Simulation summary

Task: estimate the HSE06 on r2SCAN geometries result for an O atom (bonded to 2 Ga and 2 Zn; 3.45 Å from the defect) at interstitial H (charge +1; as a hydroxyl; nearest metals Ga at 2.4 Å, Zn at 2.5 Å, In at 2.6 Å, In at 2.8 Å and Zn at 3.4 Å) in amorphous InGaZnO_x (In/Ga/Zn molar ratio 1/4/1) (remark: such values missed their lab check; a learned potential made the glass; the sign means little, as η is near 1).
Answer: ¹⁷O NMR quadrupolar coupling parameter C_Q 4.54 MHz

Task: estimate the HSE06 on r2SCAN geometries result for an O atom (bonded to 4 Zn; 3.47 Å from the defect) at interstitial H (charge -1; as H on metal; nearest metals Zn at 1.7 Å, Zn at 1.7 Å, Zn at 1.9 Å, Zn at 3.1 Å and Zn at 3.2 Å) in amorphous InZnO_x (In/Zn = 1/5) (remark: such values missed their lab check; a learned potential made the glass; usually not the lowest form at this charge).
Answer: ¹⁷O NMR quadrupolar coupling parameter C_Q 2.20 MHz

Task: estimate the LAK on r2SCAN geometries result for an O atom (bonded to 2 In, 1 Ga and 1 Zn; to 1 In, 1 Ga and 1 Zn without the defect; 3.53 Å from the defect) at an O vacancy with one H 2.5 Å away (charge -1; as H on metal; the missing O was bonded to 1 In and 2 Zn; the metals nearest to the vacant site are Zn at 1.2 Å, In at 1.9 Å, Zn at 2.8 Å, Ga at 3.1 Å and Ga at 3.4 Å) in reduced-density amorphous InGaZnO4 (ρ = 5.24 g cm⁻³) (remark: such values missed their lab check; a learned potential made the glass; metals trap two of the electrons, and in HSE06 such forms are almost never as stable as charge +1; the sign means little, as η is near 1).
Answer: ¹⁷O NMR quadrupolar coupling parameter C_Q 2.14 MHz

Q: What does r2SCAN with semicore states give for an O atom (bonded to 3 Ga at 1.90 to 2.00 Å) in amorphous InGaO_x (In/Ga = 1/5) (defect-free, melt-quenched sample 4) (remark: such values missed their lab check; a learned potential made the glass)?
A: The ¹⁷O NMR quadrupolar coupling parameter C_Q is 3.54 MHz.

Q: What does r2SCAN give for an O atom (bonded to 2 Ga and 2 Zn; to 1 Ga and 2 Zn without the defect; 2.74 Å from the defect) at an O vacancy with one H 2.5 Å away (charge -1; as H on metal; the missing O was bonded to 1 Ga and 2 Zn; the metals nearest to the vacant site are Zn at 1.3 Å, Ga at 1.7 Å, Ga at 2.8 Å, Zn at 2.9 Å and Zn at 3.4 Å) in amorphous InGaZnO_x (In/Ga/Zn molar ratio 1/3/6) (remark: such values missed their lab check; a learned potential made the glass; metals trap two of the electrons, and in HSE06 such forms are almost never as stable as charge +1)?
A: The ¹⁷O NMR quadrupolar coupling parameter C_Q is -2.24 MHz and the EFG asymmetry parameter η is 0.42.

Task: estimate the r2SCAN result for an O atom (bonded to 1 Ga and 2 Zn; 1.84 Å from the defect) at interstitial H (charge -1; as a hydroxyl; nearest metals Zn at 2.4 Å, Zn at 2.5 Å, Zn at 2.5 Å, Zn at 2.6 Å and Ga at 2.8 Å) in amorphous GaZnO_x (Ga/Zn = 1/5) (remark: such values missed their lab check; a learned potential made the glass; metals trap two of the electrons, and in HSE06 such forms are almost never as stable as charge +1; includes a lasting rearrangement of the glass).
Answer: ¹⁷O NMR quadrupolar coupling parameter C_Q 4.92 MHz and EFG asymmetry parameter η 0.38

Task: estimate the LAK on r2SCAN geometries result for an O atom (bonded to 1 In and 2 Ga; 3.65 Å from the defect) at an O vacancy holding two H (charge +2; as one H on metal and a hydroxyl; the missing O was bonded to 1 In and 2 Ga; nearest metals Ga at 1.8 Å, In at 2.2 Å, Ga at 2.5 Å, Ga at 3.4 Å and Ga at 3.8 Å) in amorphous InGaZnO_x (In/Ga/Zn molar ratio 2/3/1) (remark: such values missed their lab check; a learned potential made the glass).
Answer: ¹⁷O NMR quadrupolar coupling parameter C_Q 3.62 MHz

Q: What does r2SCAN give for an O atom (bonded to 1 In and 3 Zn; 2.93 Å from the defect) at an O vacancy holding one H (charge +1; as H on metal; the missing O was bonded to 1 In and 3 Zn; nearest metals Zn at 2.0 Å, In at 2.2 Å, Zn at 2.3 Å, In at 3.0 Å and Zn at 3.1 Å) in amorphous In-Zn oxide (In:Zn = 1:1) (remark: such values missed their lab check; a learned potential made the glass; includes a lasting rearrangement of the glass)?
A: The ¹⁷O NMR quadrupolar coupling parameter C_Q is -1.44 MHz and the EFG asymmetry parameter η is 0.72.

Task: estimate the r2SCAN result for an O atom (bonded to 4 In; 3.35 Å from the defect) (the higher in coupling of 2 such) at an O vacancy with one H 3.7 Å away (charge -1; as H on metal; the missing O was bonded to 3 In; the metals nearest to the vacant site are In at 1.9 Å, In at 2.0 Å, In at 2.4 Å, In at 2.7 Å and Zn at 4.0 Å) in amorphous In-Zn oxide (In:Zn = 5:1) (remark: such values missed their lab check; a learned potential made the glass; the structure isn't a minimum in HSE06; it may ionize in a larger cell; metals trap two of the electrons, and in HSE06 such forms are almost never as stable as charge +1).
Answer: ¹⁷O NMR quadrupolar coupling parameter C_Q 2.80 MHz and EFG asymmetry parameter η 0.30

Task: estimate the r2SCAN with semicore states result for an O atom (bonded to 3 In and 1 Zn at 1.95 to 2.33 Å) in amorphous InGaZnO_x (In/Ga/Zn molar ratio 1/2/1) (defect-free, melt-quenched sample 6) (remark: such values missed their lab check; a learned potential made the glass).
Answer: ¹⁷O NMR quadrupolar coupling parameter C_Q 3.02 MHz

Task: estimate the r2SCAN with semicore states result for an O atom (bonded to 2 Ga and 2 Zn at 1.89 to 2.07 Å) in amorphous GaZnO_x (Ga/Zn = 1/2) (defect-free, melt-quenched sample 5) (remark: such values missed their lab check; a learned potential made the glass).
Answer: ¹⁷O NMR quadrupolar coupling parameter C_Q 2.46 MHz

Q: What does r2SCAN give for an O atom (bonded to 3 Ga; 3.73 Å from the defect) at interstitial H (charge -1; as a hydroxyl; nearest metals Ga at 2.5 Å, Ga at 2.6 Å, In at 2.6 Å, Ga at 2.8 Å and In at 2.8 Å) in amorphous InGaO_x (In/Ga = 1/2) (remark: such values missed their lab check; a learned potential made the glass; metals trap two of the electrons, and in HSE06 such forms are almost never as stable as charge +1; includes a lasting rearrangement of the glass)?
A: The ¹⁷O NMR quadrupolar coupling parameter C_Q is 4.77 MHz and the EFG asymmetry parameter η is 0.21.

Q: What does r2SCAN with semicore states give for an O atom (bonded to 3 In and 1 Ga at 2.01 to 2.22 Å) in amorphous InGaO_x (In/Ga = 2/1) (defect-free, melt-quenched sample 8) (remark: such values missed their lab check; a learned potential made the glass)?
A: The ¹⁷O NMR quadrupolar coupling parameter C_Q is -2.06 MHz.

Task: estimate the r2SCAN with semicore states result for an O atom (bonded to 2 In and 1 Zn at 1.92 to 2.15 Å) in amorphous InGaZnO_x (In/Ga/Zn molar ratio 5/1/6) (defect-free, melt-quenched sample 5) (remark: such values missed their lab check; a learned potential made the glass).
Answer: ¹⁷O NMR quadrupolar coupling parameter C_Q 4.92 MHz

Q: What does LAK on r2SCAN geometries give for an O atom (neighbours Ga at 1.80 Å (which has 4 O), Ga at 1.84 Å (4 O), Zn at 2.30 Å (3 O); 3.47 Å from the defect) at an O vacancy holding one H (charge -1; as H on metal; the missing O was bonded to 1 Ga and 3 Zn; nearest metals Zn at 1.7 Å, Ga at 1.7 Å, Zn at 1.8 Å, Zn at 2.1 Å and Zn at 3.7 Å) in amorphous GaZnO_x (Ga/Zn = 1/1) (remark: such values missed their lab check; a learned potential made the glass; it may ionize in a larger cell; metals trap two of the electrons)?
A: The ¹⁷O NMR quadrupolar coupling parameter C_Q is -4.77 MHz and the EFG asymmetry parameter η is 0.80.

Q: What does r2SCAN give for an O atom (bonded to 2 In and 1 Zn; to 2 In and 2 Zn without the defect; 1.61 Å from the defect) at interstitial H (charge +1; as a hydroxyl; nearest metals Zn at 2.3 Å, In at 2.7 Å, Zn at 2.8 Å, In at 2.9 Å and Zn at 3.0 Å) in amorphous In-Zn oxide (In:Zn = 1:2) (remark: such values missed their lab check; a learned potential made the glass; includes a lasting rearrangement of the glass)?
A: The ¹⁷O NMR quadrupolar coupling parameter C_Q is 3.44 MHz and the EFG asymmetry parameter η is 0.41.